Within B2GP-PLYP-D3(BJ)//ωB97X-D3(BJ), the gas-phase dissociative electron attachment e⁻ + ZrCl4(CO) → ZrCl3(CO) + Cl⁻ (remark: not checked against measurements) is found to have an Eth (thermochemical, 0 K) of 1.05 eV.

Within harmonic transition-state theory on optB88-vdW//rev-vdW-DF2, cyclo[C(C)CCHCHCHCH]* + O* → cyclo[C(C)CCCHCHCH]* + OH* on Ru(10-15) (remark: the same calculation in rev-vdW-DF2 missed its lab check on barriers) is found to have a log10 of the site-normalized forward rate constant in s⁻¹ at unit coverages, 200 °C of -4.9, a log10 of the site-normalized forward rate constant in s⁻¹ at unit coverages, 300 °C of -1.8, a log10 of the site-normalized forward rate constant in s⁻¹ at unit coverages, 400 °C of 0.4 and a log10 of the reverse rate constant in s⁻¹ at 300 °C, per site at unit coverages of 4.3.

Within r²SCAN, LaNi2Ge2 [I4/mmm] (r2SCAN structure) is found to have a resistivity–mean free path product for transport along a, constant-λ approximation of 12.2 ×10⁻¹⁶ Ω m², a product of bulk resistivity and electron mean free path for current along c, with constant mean free path of 9.85 ×10⁻¹⁶ Ω m² and a ρλ (constant λ, from direction-averaged σ) of 11.3 ×10⁻¹⁶ Ω m².

Within B2GP-PLYP-D3(BJ)//ωB97X-D3(BJ), cleavage of the Ge(OH)2–OH bond in gas-phase Ge(OH)3 (remark: not checked against measurements) is found to have a bond dissociation energy (BDE) at 0 K of 2.07 eV.

a polar o-phase (Pca21) HfO2 (100) film with 6 layers of metal ions and vacuum on both sides (polar c axis, coverage of 2 HCl per 25 Å² on each face) was studied in r2SCAN on r2SCAN+rVV10 geometries (remark: not checked against measurements), where its surface formation energy (mean of both faces, relative to the crystal and free HCl at 0 K) equals 0.04 J/m2, its ΔE vs. bulk m-phase (P21/c) and free HCl at 0 K equals 71.3 meV per cation, its E_rel of the parent crystal (reference: bulk monoclinic P21/c) equals 61.7 meV per cation and its adsorption energy per HCl relative to the bare film (negative if favorable) equals -1.313 eV.

Within r²SCAN, an In atom (bonded to 5 O; 2.72 Å from the defect) at interstitial H (charge +1; as a hydroxyl; nearest metals Ga at 2.5 Å, In at 2.7 Å, Zn at 3.0 Å, In at 3.2 Å and Ga at 3.6 Å) in amorphous InGaZnO4 (cooled at 270 K/ps) (remark: such values missed their lab check, which had only other elements; a learned potential made the glass) is found to have a QCC C_Q for In-115 of -220 MHz and an electric field gradient asymmetry parameter of 0.69.

Within r2SCAN on HSE06 geometries, the H–vacancy complex (H_i–V_C) in diamond (C) (charge -2, spin 1/2, about Cs symmetry, nucleus: C with 4 C at 1.53 to 1.55 Å, 2.43 Å from the atom with the most spin, mean of 4 alike) is found to have a ∫(ρ↑ − ρ↓) dV over the atom's Voronoi cell of 0.021 electrons.

A surface Si atom (bonded to 2 O and C, and to O of the adsorbate; 1.8 Å below the adsorbate-free surface's top heavy atom) beside reacted tBuCOOH (turned into C6H13O2 (with CH3 from the slab, on Si)) on am-SiO2 with a surface concentration of 4.1 Si-CH3 moieties per nm² (surface coverage 0.69 nm⁻²) was studied in r2SCAN on r2SCAN+rVV10 geometries (remark: one small patch, and a learned potential made the glass; other products may be lower), where its Q_Bader of Si (ground state) equals 3.12 e and its Q_Bader of Si (final state, incl. core-hole charge) equals 3.06 e.

the Si-terminated NiSi2(111) surface with one Si atom at 4.6 Å depth replaced by Ni was studied in RPBE on rescaled rev-vdW-DF2 geometries (remark: the same calculation in rev-vdW-DF2 missed its lab check on pure metals), where its substitutional incorporation energy of Ni from its ferromagnetic elemental solid, with the displaced Si placed in solid Si equals -0.41 eV.

the Mn–As pair (neutral atoms, isolated) (unrestricted formalism, lowest electronic state obtained) was studied in scalar-relativistic r2SCAN, where its mean-square total spin ⟨S²⟩ at a distance of 0.6 Å equals 0.00, its mean-square total spin ⟨S²⟩ at a distance of 0.7 Å equals 0.00, its mean-square total spin ⟨S²⟩ at a distance of 0.8 Å equals 2.00, its mean-square total spin ⟨S²⟩ at a distance of 0.9 Å equals 2.00, its mean-square total spin ⟨S²⟩ at a distance of 1 Å equals 2.01 and its mean-square total spin ⟨S²⟩ at a distance of 1.1 Å equals 0.43.

Within harmonic transition-state theory on r2SCAN+rVV10//rev-vdW-DF2, the reaction Al(dmap)Cl2* → Al(dmap)Cl* + Cl* on Al/Ni-terminated NiAl(110) (dmap: 1-dimethylamino-2-propoxide) (remark: the same calculation in rev-vdW-DF2 missed its lab check on barriers; an adsorbate has partly split; the saddle has no imaginary mode on a rigid slab) is found to have a log₁₀ of the forward rate constant kf (s⁻¹) at 200 °C of 12.5, a log₁₀ of the forward rate constant kf (s⁻¹) at 300 °C of 12.5 and a log₁₀ of the forward rate constant kf (s⁻¹) at 400 °C of 12.5.

The Sn–F complex (Sn_Ga–F_N) in wurtzite GaN [P63mc, No. 186] (charge +1, atom: N with 3 Ga at 1.93 to 1.95 Å and 1 Sn at 2.12 Å, 2.1 Å from the defect) was studied in PBEsol ΔSCF on r2SCAN geometries (remark: such values missed their lab check), where its N 1s core-electron binding energy shift (ΔCEBE) relative to the pristine lattice equals 0.20 eV.

Sn_Ga accompanied by added H near the interface of an a-SiO2 layer on a-InGaZnO4 (model #2) (distance from interface 1 into the amorphous InGaZnO4: 6.3 Å) was studied in HISS (remark: one site in one model; shallow levels aren't counted), where its Fermi-level-independent charge state in the band gap of amorphous InGaZnO4 equals 2 e.

Within ωB97M-V//ωB97X-D3(BJ), gaseous InMe(vinyl) (name: methyl(vinyl)indium) is found to have an energy change of the cation on relaxation from the neutral geometry of -1.12 eV and an anion relaxation energy (E_relaxed − E_neutral geometry) of -0.42 eV.

A full inhibitor layer of pinacolborane (bound by HBpin + H* → BC6H12O2* + H2) on amorphous Si3N4 with 4.3 NH2 and 4.3 NH per nm² (1.16 nm² cell, 1.7 molecules per nm²) was studied in ωB97M-V//r2SCAN+rVV10 (remark: r2SCAN+rVV10 missed its lab check on layers' densities and losses; one patch of a glass that a learned potential made; the slab has a lower form), where its mean ΔEr per molecule equals -1.28 eV and its reaction energy of putting back the most weakly held molecule equals -1.32 eV.

Within RPBE//rev-vdW-DF2, the formation of SiHI2* and an adsorbed hydrogen atom from SiH2I2* on silicon-terminated C49-type TiSi2(021) (Miller indices for a < c < b) (remark: not checked against measurements; the surface itself rearranges) is found to have a reaction energy with each species adsorbed separately of -0.43 eV.

Interstitial P in zinc-blende AlAs [F-43m] was studied in r²SCAN (remark: the guest may have taken a host atom's site), where its QTAIM charge of the P atom with the defect in the +1 charge state equals -1.59 e.

Within r2SCAN+rVV10, Ge-alloyed polar Pca2₁ ZrO2 with Ge on 6.25% of cation sites (no applied stress, one SQS realization with cell contents Zr30Ge2O64) (remark: not checked against measurements) is found to have a mean electronic dielectric constant of 4.99.

the reaction NH3* + Cl* → NH2* + HCl* on Ni/Si-terminated NiSi(010) (axes b < a < c) was studied in harmonic transition-state theory on rev-vdW-DF2 (remark: this method missed its lab check on barriers), where its log10 of the reverse rate constant in s⁻¹ at 300 °C, per site at unit coverages equals 12.5.

Within ωB97M-V//ωB97X-D3(BJ), gaseous SiH3Ph (name: phenylsilane) (remark: not checked against measurements) is found to have a vertical ionization energy of 9.23 eV and an adiabatic ionization potential of 8.96 eV.

Within DD-RSH-CAM, interstitial Ti in ScAl7N8 [Cm] (an ordered alloy) (remark: a lower state may be missing; this method missed its lab check on levels) is found to have a free-to-bound emission linewidth at 300 K (electron capture in charge state +3) of 0.67 eV.

Within scalar-relativistic r2SCAN, the N–Pd pair (neutral atoms, isolated) (lowest electronic state found, classical scattering, repulsive part of the potential, N projectile on a stationary Pd target, lab-frame energy) (remark: not checked against measurements) is found to have a nuclear stopping cross-section εn at an incident energy of 113 eV of 57.2 eV Å², a nuclear stopping cross-section εn at an incident energy of 339 eV of 105 eV Å², a nuclear stopping cross-section εn at an incident energy of 1132 eV of 179 eV Å² and a nuclear stopping cross-section εn at an incident energy of 3395 eV of 241 eV Å².

a layer of O* adatoms on Si-terminated HfSi(210) (axis convention b < c < a) (surface cell area 1.07 nm²) was studied in optB88-vdW//rev-vdW-DF2 (remark: not checked against measurements), where its mean energy of formation per adsorbate from O2(g) at 0.9 per nm² equals -4.26 eV, its mean energy of formation per adsorbate from O2(g) at 3.7 per nm² equals -4.22 eV, its mean energy of formation per adsorbate from O2(g) at 5.6 per nm² equals -4.18 eV, its mean energy of formation per adsorbate from O2(g) at 7.5 per nm² equals -4.16 eV, its mean energy of formation per adsorbate from O2(g) at 9.4 per nm² equals -4.13 eV and its mean energy of formation per adsorbate from O2(g) at 11.2 per nm² equals -4.10 eV.

molybdenum substituted for niobium at the 180° domain wall on the (11-20) plane of LiNbO3 (space group R3c) (on the Y wall with the defect in charge state +1 at (0, 0, 0) of the paraelectric parent's rhombohedral cell, one defect every 82 Å² of wall) was studied in LDA on r2SCAN+rVV10 geometries (remark: not checked against measurements; uncorrected for its images' field, which can attract the wall), where its defect–wall interaction energy, with attraction counted as positive equals -0.025 eV and its absolute difference in defect energy between the two domains equals 0.002 eV.